Computed values

r2SCAN gives Ni at the Σ7 (321)[-111] symmetric tilt grain boundary in bcc W (substituting for W, 5.32 solute atoms per nm²) (remark: the solute changed the boundary's structure) a shortest Ni–W interatomic distance of 2.37 Å, a closest Ni-Ni approach of 2.74 Å, a Q$_{Bader}$ of solute Ni of -0.60 e and an expansion normal to the boundary relative to the clean boundary of -0.38 Å.